Computed values

Ca3 La1 Pt2 Si2 (Pm, No. 6); PBEsol; average distance between Ca and its 7 nearest neighbours: 3.128 Å; average distance between La and its 7 nearest neighbours: 3.106 Å